Compound; Symmetry; Case; Method; Remark; Result
(0001)-oriented crystalline SiO₂ (α-quartz) with 9.7 geminal surface hydroxyls per nm²; -; "surface O atom (bonded to H and Si, and to Al of the adsorbate; donating an H bond to O; 0.1 Å below the adsorbate-free surface's top heavy atom) beside intact adsorbed AlMe2Cl, coverage 0.70 × 10¹⁴ cm⁻²"; PBEsol ΔSCF on r2SCAN+rVV10 geometries; its lab check passed, but had no case like this; "O 1s core ionization energy (relative to the vacuum level of the surface with no adsorbate, calibrated using one experimental peak) 538.87 eV; binding energy offset of the oxygen 1s photoemission peak from the substrate's own peak 0.89 eV"
B-substituted AlN (layered hexagonal, no buckling allowed, 16.7 cation% B in total, packed plane by plane into adjoining basal planes); -; σ = 0, Al₄₀B₈N₄₈ supercell; LDA; not checked against measurements; total energy difference with respect to the wurtzite phase 336.9 meV per formula unit
bare Ru(0001); -; "C atom (bonded to H, 2 C and Mg; one of 2 alike) of intact adsorbed MgCp2, coverage 0.99 per nm²"; r2SCAN ΔSCF on r2SCAN+rVV10 geometries; "its lab check passed, but had no case like this; partly dissociated, with a bond stretched by over 18%"; C 1s core-level binding energy relative to EF (calibrated against one experimental peak) 284.41 eV
saddle point for Cl migration into the Cu(111) surface; -; 2.0 Cl atoms/nm², between its most stable site on the surface and that 2.15 to 4.3 Å deep; rev-vdW-DF2; "a whole plane shifted sideways, so it may depend on the slab's size; the saddle leads to a state with a displaced host atom"; Bader charge on Cl -0.53 e
F⁻ production by DEA to gas-phase HfF(NH₂) with Hf(NH₂) as the neutral fragment; -; -; CCSD(T)//ωB97X-D3(BJ); "not checked against measurements; the spin-orbit correction may lower a closed shell slightly too much"; 0 K thermochemical threshold energy 3.58 eV
H-covered Si(001)-2×1, strained by −3.0% in its plane; -; reaction H(g) + H* → H2(g) (abstraction by a radical) at a surface Si atom, 2.22 nm² surface cell; RPBE//r2SCAN+rVV10; "r2SCAN+rVV10 missed its lab check on barriers; no saddle was found"; max(Ej − Ei) over all states i and later states j of the reaction path, including the desorbed state 0.00 eV
zinc-blende Ge₀.₅Si₀.₅; F4̄3m; manganese substituting for silicon, neutral defect with 3 unpaired electrons, host modeled as ordered; GGA-PBEsol; rough, as its electronic state depends on the k-points; "nearest-neighbor Mn–Ge distance (3 Ge atoms) 2.40 Å; Mn–Ge bond-stretching force constant (3 nearest Ge neighbours) 6.5 eV/Å²; separation between manganese and its 4th closest neighboring germanium atom 2.42 Å; Mn–Ge stretching force constant for the 4th nearest Ge atom 6.9 eV/Å²"
the gas-phase dissociative ionization e⁻ + BiO → Bi + O⁺ + 2 e⁻; -; -; CCSD(T)//ωB97X-D3(BJ); not checked against measurements; 0 K thermochemical threshold energy 17.12 eV
thermal atomic layer deposition of Mo on Mo(110) using MoO₂Br₂, HI and H₂, pulsed in that order; -; doses: 10 Pa for 2 s then 100 Pa for 10 s then 100 Pa for 10 s, with 5 s purges; a mean-field microkinetic model on rev-vdW-DF2 (worse than guessing on published processes); "this model missed its lab check; saturation is unsure, as dense layers rebuild the surface; no growth of Mo; that may be false, as this functional puts deposition too far uphill"; "net Mo GPC at 100 °C 0.00 atoms/nm²; net Mo GPC at 200 °C 0.00 atoms/nm²; net Mo GPC at 300 °C 0.00 atoms/nm²"
HfO2; -; recoiling Hf atom, monoclinic baddeleyite structure, axes a < b < c, β = 99°, bonded to 7 O, 192-atom cell at 0 K, kicked along [1 0.27 -0.19], 39° from pointing at a bonded neighbour, on a line that passes 0.9 Å from the O atom 4.3 Å ahead; r2SCAN molecular dynamics; -; maximum displacement of the primary knock-on atom after a recoil of 35.7 eV 3.17 Å
organosilica glass (SiCOH) with Si:CH3 = 3:1 (model composition Si₃₀C₁₀O₅₅H₃₀); -; one CH4 molecule, in the limiting constriction of one cell, whose centre lies 1.69 Å from the nearest atom of the undistorted network, shortest contact 1.99 Å for H···H; PBE0-D3(BJ) on r2SCAN+rVV10 geometries; "not checked against measurements; the glass is a bond-switching model; a lower path may be missing"; "permeation barrier (highest point on the lowest-barrier path through the glass, relative to the free gas) 0.57 eV; diffusion energy barrier ΔE_diff (top of the easiest pathway through the glass, with the lowest-energy site as zero) 0.92 eV"
amorphous Si₂N₂O (1.7 NH₂/nm², 3.4 OH/nm², 3.4 NH/nm²); -; reaction O-H* + HfCp(NMe2)3 → O-Hf(NMe2)3* + CpH (HfCp(NMe2)3 = (cyclopentadienyl)tris(dimethylamido)hafnium), 1.18 nm² supercell, gas pressure 10 Pa; transition-state theory on r2SCAN+rVV10; "this method missed its lab check on sticking probabilities; its edge-sharing tetrahedra may be unusually reactive; one patch of a glass that a learned potential made; the slab has a lower form; with estimated vibrations"; "log10(A / s⁻¹) for the reaction from the adsorbed state at 250 °C 12.6; log10 of the first-order rate constant for reaction of the adsorbed species, in s⁻¹, at 250 °C 3.9"
CH₃C(O)CHC(CH₂)O/Pt(111); -; -; rev-vdW-DF2; this method missed its lab check; ΔEf (vs. CH₄(g), H₂O(g), H₂(g)) 5.04 eV
two-atom system of uncharged Ar and Os in free space; -; lowest-lying state found, measured from the free-atom dissociation limit; scalar-relativistic PBE0; not checked against measurements; "energy relative to the separated atoms at R = 0.7 Å 605.2 eV; energy relative to the separated atoms at R = 0.8 Å 365.5 eV; energy relative to the separated atoms at R = 0.9 Å 224.2 eV"
the gas-phase dissociative electron attachment e⁻ + Zr(SMe)4 → Zr(SMe)3⁻ + SMe; -; -; r2SCAN-D4//ωB97X-D3(BJ); not checked against measurements; 0 K thermochemical threshold energy 2.60 eV
Cl⁻ production by DEA to gas-phase HfHCl₃ with HfHCl₂ as the neutral fragment; -; -; PBE0-D3(BJ)//ωB97X-D3(BJ); not checked against measurements; 0 K thermochemical threshold energy 1.83 eV
near-interface V_O, monoclinic HfO₂(001) on amorphous SiO₂; -; 6.2 Å deep in the a-SiO₂ layer measured from interface 2, bonded to 2 Si; r²SCAN; "one site in one model; includes a wider rearrangement of the stack; not converged with the cell's size; the same calculation in HSE06 missed its lab check"; Et − EV (+2/0, m-HfO₂) 1.93 eV
a-Si₃N₄ slab terminated by NH₂ (4.3 nm⁻²) and NH (4.3 nm⁻²); -; "reaction [C11H19O2]* + MoCl5 → Cl* + [C11H19O2]MoCl4 at a full inhibitor layer of 2,2,6,6-tetramethyl-3,5-heptanedione (enol) (bound by Hthd + NH2* → C11H19O2* + NH3; 1.7 per nm²), less one molecule per cell,, 1.16 nm² supercell"; optB88-vdW//r2SCAN+rVV10; "not checked against measurements; a higher saddle may lie on the way; from a constrained structure, not a true saddle; its edge-sharing tetrahedra may be unusually reactive; one patch of a glass that a learned potential made; the reference layer relaxed to a lower form; the slab has a lower form"; transition-state energy relative to the separated reactants 2.25 eV
rutile TiO₂ supercell (8 formula units) with 1 Al substituting for Ti and 1 F for O; -; most stable configuration found, pseudomorphic (110) film on IrO₂, Cm symmetry, parent rutile axes a ≤ b, monodomain, 0 K, fixed strain; LDA; "the same calculation in r2SCAN+rVV10 missed its lab check; the cell is polar, so this may be a frozen ferroelectric's response; undoped rutile TiO2 comes out much too soft"; "through-thickness large-signal dielectric constant κ for a ±1 MV/cm field swing 81.8; out-of-plane induced polarization at 1 MV/cm (stiffer sense) 7.05 μC/cm2; out-of-plane energy storage density at 1 MV/cm (stiffer polarity) 3.46 J/cm³"
fluorinated α-phase Al₂O₃(0001) with 10.2 F per square nanometre; -; ligand transfer F* + Si(CH3)4 → CH3* + SiF(CH3)3, which hands CH3 to a top Al atom (originally bonded to 2 O and 2 F), 1.37 nm² surface cell; ωB97M-V//r2SCAN+rVV10; "not checked against measurements; the starting site has a lower form"; "binding energy of the reactant on the surface before reaction (negative if bound) -0.36 eV; reaction energy from the separated reactants to the separated products 0.00 eV; reaction energy from the separated reactants to the adsorbed products, before desorption -0.84 eV; desorption energy of the volatile product 0.84 eV"
monoclinic O₂Zr; -; zinc substituting for zirconium, lowest-energy configuration for each charge state; DD-r2SCAN; not checked against measurements; "relaxation volume ΔV_rel of the -2 charge state, Fermi energy at the valence band edge 3.0 Å3; relaxation volume at charge -2, Fermi level at the bottom of the conduction band 2.4 Å3; rate of change of the formation energy with equibiaxial tensile strain in (001), charge -2, Fermi level at the top of the valence band -54 meV/%; strain coefficient of the formation energy for uniaxial stress along [100], tension positive, charge state q = -2, EF = VBM -87 meV/%"
(010)-oriented β-Ga₂O₃ with a hydroxylated surface, 5.8 terminal and 5.8 bridge-bonded OH per nm²; -; "reaction (O)2GaEt* + H2O → (O)2Ga(OH)* + C2H6 (co-reactant's ligand exchange; following O-H* + GaEt3 → O-GaEt2* + C2H6 and then O-H* + O-GaEt2* → (O)2GaEt* + C2H6; the grafted Ga is bonded to two O and two OH of the surface), 1.37 nm² surface cell"; transition-state theory on ωB97M-V//r2SCAN+rVV10; "r2SCAN+rVV10 missed its lab check on barriers; a higher saddle may lie on the way; the barrier may be largely the molecule's release from another site"; log10 of the surface reaction rate constant in s⁻¹, starting from the adsorbed state, at 400 °C 2.3
Sc-substituted wurtzite AlN (33.3% cation-site substitution); -; (0001) film, +3% epitaxial strain, one Al₃₂Sc₁₆N₄₈ SQS supercell; r2SCAN+rVV10; -; "average Born effective charge of Al perpendicular to the c axis 2.65 e; mean c-axis Born effective charge of Al 2.87 e; average Born effective charge of Sc perpendicular to the c axis 2.98 e; mean c-axis Born effective charge of Sc 3.38 e; average Born effective charge of N perpendicular to the c axis -2.76 e; mean c-axis Born effective charge of N -3.04 e"
tetragonal Hf₂Si; I4/mcm; -; r2SCAN + Boltzmann transport; this method missed its lab check; "ρph along the a axis at 373 K 42.4 μΩ·cm; c-axis phonon-limited resistivity at 373 K 17.2 μΩ·cm; orientationally averaged phonon-limited resistivity at 373 K 28.5 μΩ·cm"
H₂O surface species on a Mo₅Si₃(110) slab with silicon termination; -; -; optB88-vdW//rev-vdW-DF2; the same calculation in rev-vdW-DF2 missed its lab check; E_ads (negative if bound) -0.47 eV
[AuBr(H₂O)₃]2+ in water; -; square-planar coordination, spin singlet; ωB97M-V/SMD//B3LYP-D4 with no outer waters; -; "Au IAO atomic charge 1.40 e; partial charge of the coordinated bromine atom in the intrinsic atomic orbital basis -0.27 e; mean IAO fragment charge per aquo ligand 0.29 e; IAO charge on the most positive H 0.480 e"
amorphous InGaZnO4; -; O atom (of those within 4 Å) whose 1s level changes most at an O vacancy (charge +2); r2SCAN with a full core hole; "such values missed their lab check; a learned potential made the glass; some sites include a lasting rearrangement of the glass"; "variability (1 SD) of the shift in the intensity-weighted mean energy of the O K-edge absorption across 64 sites 0.27 eV; O K-edge XAS center-of-mass shift vs. the same atom with no defect (avg. of the 3 sites with 2 O–Ga and 2 O–Zn bonds) -0.08 eV; O K-edge XAS center-of-mass shift vs. the same atom with no defect (avg. of the 4 sites with 2 O–In and 1 O–Ga bonds) -0.21 eV; shift of the centroid of the O K-edge absorption (relative to the same atom without the defect, mean over the 9 sites where it's bonded to 2 In, 1 Ga and 1 Zn) -0.01 eV; O K-edge XAS center-of-mass shift vs. the same atom with no defect (avg. of the 6 sites with 3 O–In and 1 O–Ga bonds) -0.31 eV; O K-edge XAS center-of-mass shift vs. the same atom with no defect (avg. of the 4 sites with 3 O–In and 1 O–Zn bonds) -0.08 eV"
wurtzite ZnO doped with Hf (4.17% of cation sites), charge-compensated by cation vacancies (4.17% of cation sites); -; cell and ions relaxed to zero stress, single Zn₄₄Hf₂O₄₈ SQS cell; r2SCAN+rVV10; -; "crystallographic density 5.909 g cm⁻³; effective polar-mode frequency perpendicular to the c-axis 387 cm⁻¹; effective polar phonon frequency along the c axis 343 cm⁻¹"
hexagonal Pd₂Si; P6̄2m; diffusion of interstitial hydrogen, without tunneling correction, fastest direction, parallel to the (001) plane; r2SCAN+rVV10 + harmonic transition-state theory on rescaled r2SCAN geometries and vibrations; not checked against measurements; "common logarithm of the diffusion constant in m² s⁻¹ at 100 °C -9.2; common logarithm of the diffusion constant in m² s⁻¹ at 400 °C -8.2; common logarithm of the diffusion constant in m² s⁻¹ at 800 °C -7.8; diffusion activation energy Q (from the slope of the Arrhenius plot at 400 °C) 0.15 eV; log10 of the diffusion pre-exponential factor D0 (m²/s) at 400 °C -7.1"
NH3 adsorbed on Si-terminated tetragonal MoSi2(112); -; -; rev-vdW-DF2; this method missed its lab check; E_ads (negative if bound) -0.94 eV
gaseous Mo(NH3); -; name: amminemolybdenum; ωB97M-V without VV10//ωB97X-D3(BJ); "not checked against measurements; a ground state's spin is unsure"; electronic contribution to the mean static polarizability 18.1 Å3
bare Pnma-NiSi(010) (shortest cell edge along b); -; C atom (bonded to O and S, and to Si of the surface) of intact adsorbed COS, coverage 0.89 × 10¹⁴ cm⁻²; PBEsol ΔSCF on r2SCAN+rVV10 geometries; "its lab check passed, but had no case like this; the thin slab distorts; the surface is metastable, as it has a lower form"; C 1s core-level binding energy relative to EF (calibrated against one experimental peak) 285.04 eV